Simulation summary

At the r2SCAN+rVV10 on rescaled rev-vdW-DF2 geometries level, N diffusing outward at the Si-terminated (111) surface of TiSi$_2$ in the C54 structure (axes a < b < c, 1.5 N atoms/nm², from its most stable site 2.15 to 4.3 Å deep to that up to 2.15 Å deep) (remark: not checked against measurements; the clean surface is partly reconstructed; not the effective barrier, as the route passes a lower minimum that would trap the atom) shows a saddle-point energy relative to the initial site, ZPE not included of 0.57 eV.
At the RPBE on rescaled rev-vdW-DF2 geometries level, in-diffusion of H at N-terminated ε-TaN(10$\bar{1}$1) (1.2 H atoms/nm², from the lowest-energy site within 2.15 Å below the surface to the lowest-energy site at a depth of 2.15–4.3 Å) (remark: not checked against measurements; the saddle leads to a state with a displaced host atom; not the effective barrier, as the route passes a lower minimum that would trap the atom) shows a saddle-point energy relative to the initial site, ZPE not included of 1.10 eV.